DFT results

Task: estimate the DFT (LDA) result for wurtzite AlN co-doped with Ca (12.5% of cation sites) and Ti (12.5% of cation sites) (fully relaxed, one Al36Ca6Ti6N48 SQS, uniform switching through the layered hexagonal (P6_3/mmc) structure) (remark: not checked against measurements).
Answer: switching barrier Eb 122.1 meV per formula unit, relative energy of the reversed state (initial state = 0, dopants not redistributed) -5.2 meV per formula unit and Ps along c (ΔP/2) 122.7 μC/cm2

Q: What does r²SCAN-D4//PBE0-D3(BJ) give for the gas-phase reaction YCl2(NEtMe) → YCl2 + NEtMe (remark: not checked against measurements)?
A: The bond dissociation enthalpy, ΔH_298 is 349.1 kJ mol⁻¹.

Task: estimate the DFT (PBEsol) result for wurtzite AlN with Be on 12.5% of the cation sites and Zr on 12.5% of the cation sites (stress-free, one quasi-random Al36Be6Zr6N48 cell, single domain) (remark: not checked against measurements; linear only in small strains).
Answer: elastic tensor component C11 321 GPa, elastic tensor component C12 142 GPa, elastic tensor component C13 124 GPa, elastic tensor component C33 264 GPa and elastic tensor component C44 100 GPa

Task: estimate the transition-state theory on r²SCAN+rVV10 result for the reaction HfCl3* → HfCl2* + Cl* (further dissociation; following HfCl4 → HfCl3* + Cl*; the grafted Hf is bonded to two O of the surface) on clean (-111) facet of monoclinic ZrO2 (1.33 nm² surface cell) (remark: not checked against measurements).
Answer: log10[k(100 °C)/s⁻¹] 2.6, log10[k(200 °C)/s⁻¹] 4.7, log10[k(300 °C)/s⁻¹] 6.1 and log10[k(400 °C)/s⁻¹] 7.1

Q: What does DFT (r2SCAN) give for RuAl (CsCl prototype), Σ3 (111)[1-10] symmetric tilt grain boundary, Mn on Al site (substitutional at the most open Al site, one solute per 0.62 nm²) (remark: not checked against measurements)?
A: The segregation energy from substitutional solution in the RuAl bulk (negative when the solute is bound) is 0.04 eV.

Task: estimate the r²SCAN-D4/SMD//B3LYP-D4 result for the aqueous SiH3-NHSiH3 + H2O reaction (Si–N cleavage, cluster model of hydrogen-rich nitride or polysilazane) (in neat water with 3 additional explicit waters, associative route) (remark: this method missed its lab check; the change with temperature is unreliable; ωB97M-V's Si-N barriers are far below those from measured etch rates).
Answer: lg(k/s⁻¹) per bond from Eyring theory in pure H2O at 80 °C -1.2 and lg(k/s⁻¹) per bond from Eyring theory in pure H2O at 160 °C 0.0

Q: What does ωB97X-D3(BJ) give for gaseous AcOEt⁺ (doublet, cation of: ethyl acetate)?
A: The minimum stockholder (Hirshfeld) spin population summed over the atoms of one CH3 group is 0.05, the highest Hirshfeld spin population on one CH3 group is 0.09, the Hirshfeld spin on the CH2 unit is 0.01, the lowest Hirshfeld spin population on a single O atom is 0.03, the highest Hirshfeld atomic spin density on any O atom is 0.79 and the spin population from Hirshfeld analysis on the carbon atom carrying no hydrogen is 0.04.

Task: estimate the B2GP-PLYP-D3(BJ)//ωB97X-D3(BJ) result for the gas-phase ion-pair formation e⁻ + nBuSH → CH3CH2CH2CHSH⁺ + H⁻ + e⁻ (parent molecule: 1-butanethiol) (remark: not checked against measurements).
Answer: reaction threshold energy from thermochemistry at 0 K 10.04 eV

Task: estimate the DFT (r2SCAN) result for zinc blende Zn0.67Mg0.33O with Sn on 2.08% of the cation sites and compensating vacancies on 2.08% of the cation sites (stress-free, one quasi-random Zn30Mg16SnO48 cell) (remark: not checked against measurements).
Answer: cell parameter a 4.566 angstrom

Task: estimate the rev-vdW-DF2 result for the dissociation of adsorbed MoO2Cl into adsorbed MoOCl and O on O-precovered Mo(110) (8.0 O atoms per nm²) (surface cell area 1.12 nm²) (remark: this method missed its lab check on clean surfaces' barriers; the barrier may be too high, as the path starts above the reactants' lowest state; the saddle has no imaginary mode on a rigid slab; the layer rearranges into a higher form than its reference, and a lower one may exist).
Answer: reverse activation energy relative to the separately adsorbed products 0.66 eV and transition-state energy relative to that on the clean surface, both referenced to the gas phase 1.52 eV

Q: What does PBE0-D3(BJ)//ωB97X-D3(BJ) give for the gas-phase dissociative electron attachment e⁻ + SiH3(CH2SiMe3) → SiH2(CH2SiMe3)⁻ + H (remark: not checked against measurements)?
A: The reaction threshold energy from thermochemistry at 0 K is 2.51 eV.

Q: What does r²SCAN with semicore states give for a Ga atom (bonded to 5 O at 1.86 to 2.01 Å) in amorphous InGaZnO4 (defect-free, quenched sample 6) (remark: such values missed their lab check; a learned potential made the glass)?
A: The nuclear quadrupole coupling constant C_Q of ⁷¹Ga is 14.3 MHz.

Q: What does ωB97M-V/SMD//B3LYP-D4 give for the acid hydrolysis of the Si–C bond in Si(OH)2F-CH2SiH3 (a cluster model of SiC or SiCO) by H3O⁺ in aqueous solution (3 additional explicit water molecules, 1 M etchant, direct pathway without adduct formation) (remark: this method missed its lab check; probably too high, as the hydronium must stay beside the bond)?
A: The gas-phase electronic contribution to ΔG‡ at 25 °C is 79.6 kJ mol⁻¹, the implicit solvation term in ΔG‡ (25 °C) is 31.4 kJ mol⁻¹, the ZPE part of the Gibbs barrier (25 °C) is 2.9 kJ mol⁻¹, the thermal enthalpy contribution to the Gibbs free energy of activation at 25 °C is -3.9 kJ mol⁻¹ and the −TΔ‡S (25 °C) is 62.3 kJ mol⁻¹.

Task: estimate the B3LYP-D4/C-PCM result for the intermediate in the aqueous oxidation of the Si-Si bond of Si(SiH3)3-SiH3 (a cluster model of silicon) by H2O2 (3 further explicit waters, etchant at 1 mol/L, multistep oxidation; at this point: with the bond whole).
Answer: r(Si–Si_leaving) 2.353 angstrom

Q: What does transition-state theory on optB88-vdW//r²SCAN+rVV10 give for the reaction NH2* + benzotriazole → C6H4N3* + NH3 on a-Si3N4 with 4.3 NH2/nm² and 4.3 NH/nm² (1.16 nm² surface unit cell, gas-phase pressure of 10 Pa) (remark: not checked against measurements; its edge-sharing tetrahedra may be unusually reactive; one patch of a glass that a learned potential made; the slab has a lower form)?
A: The Ea,des of the gaseous product at 250 °C (Arrhenius) is 0.43 eV and the decadic logarithm of the rate constant for release of the gaseous product from the surface in s⁻¹ at 250 °C is 10.7.

Task: estimate the DFT (r2SCAN) result for an O vacancy (charge +1; the missing O was bonded to 3 In and 2 Zn; nearest metals In at 2.4 Å, Zn at 2.4 Å, In at 2.5 Å, Zn at 2.5 Å and In at 2.6 Å) in amorphous 4:1:1 indium-gallium-zinc oxide (remark: not checked against measurements; a learned potential made the glass; it may ionize in a larger cell; this form is never the stable one in HSE06).
Answer: rms width of the whole ESR spectrum from In, Ga and H hyperfine coupling 381.0 mT, rms width of the whole ESR spectrum from In, Ga and H hyperfine coupling with the dominant nucleus omitted 33.3 mT and spin-density participation ratio normalised to a cell of about 170 atoms 0.053

Q: What does r²SCAN+rVV10 give for the reaction La-O + HF → La-F + H-O of one molecule with one La-O bond in amorphous La2O3 network (mean value for 3 representative bonds) (remark: this method missed its lab check on reaction energies; a learned potential made the glass; the search is unsure in glasses with a metal; at some sites the attacked bond doesn't fully break)?
A: The ΔrE relative to the infinitely separated molecule and glass, negative if exoergic is -1.56 eV.

Q: What does hybrid DFT (HSE06) give for the V_O–V_O center in orthorhombic hafnia (HfO2) in Pca2_1 (ground-state structure at each charge state q) (remark: not checked against measurements)?
A: The relaxation volume at charge +1, Fermi level at the top of the valence band is -2.7 Å3 and the trace of the relaxation volume tensor for q = +1, EF at the CBM is -1.3 Å3.

Q: What does HSE06-D3//r²SCAN+rVV10 give for SiH3(NiPr2) on freestanding 1L-WSe2 (associative (non-dissociative) adsorption at 0.66 nm⁻²) (remark: not checked against measurements)?
A: The adsorbate binding energy Eb (more negative = stronger binding) is -0.79 eV.

Q: What does harmonic transition-state theory on optB88-vdW//rev-vdW-DF2 give for the reaction RuH2* → RuH* + H* on Ru/Si-terminated CsCl-type RuSi(110) (remark: the same calculation in rev-vdW-DF2 missed its lab check on barriers)?
A: The log₁₀ of the forward rate constant kf (s⁻¹) at 200 °C is 8.0, the log₁₀ of the forward rate constant kf (s⁻¹) at 300 °C is 8.9, the log₁₀ of the forward rate constant kf (s⁻¹) at 400 °C is 9.5 and the log10 of the reverse rate constant in s⁻¹ at 300 °C, per site at unit coverages is 11.9.

Task: estimate the r²SCAN+rVV10 result for Zn/Ti co-doped rocksalt Al0.67Sc0.33N with 4.17% Zn and 4.17% Ti on the cation sites (0 GPa, Al28Sc16Ti2Zn2N48 quasirandom supercell, single configuration) (remark: this method missed its lab check).
Answer: ΔE relative to wurtzite 88.0 meV per formula unit

Task: estimate the ωB97M-V//ωB97X-D3(BJ) result for electron-impact dissociative attachment of YCl3(AsH3) gas forming YCl2(AsH3) and Cl⁻ (remark: not checked against measurements).
Answer: reaction threshold energy from thermochemistry at 0 K 2.16 eV

Task: estimate the RPBE result for the Σ33 [1-10](225) symmetrical tilt grain boundary in face-centered cubic copper (remark: not checked against measurements; the work of separation may be too high; may not be converged; may depend on the cell's size).
Answer: work of separation of the interface 2.20 J/m2

Q: What does scalar-relativistic r²SCAN give for an isolated neutral As–Mo atom pair (ΔE = E_pair − ΣE_atom, lowest electronic state identified) (remark: not checked against measurements)?
A: The potential energy of interaction with the atoms 1.3 Å apart is 43.60 eV, the potential energy of interaction with the atoms 1.4 Å apart is 27.36 eV, the potential energy of interaction with the atoms 1.5 Å apart is 16.28 eV, the potential energy of interaction with the atoms 1.6 Å apart is 8.981 eV, the potential energy of interaction with the atoms 1.8 Å apart is 1.171 eV and the potential energy of interaction with the atoms 2 Å apart is -1.779 eV.